Calculated properties

Task: estimate the r2SCAN meta-GGA result for Al1 Ir1 Ru1 Zr1 (F4̄3m).
Answer: modulus of rigidity 120 GPa, Young's modulus E 304 GPa, Poisson coefficient 0.27, ρ_calc 11 g/cm³, incompressibility K 221 GPa and universal anisotropy 0.01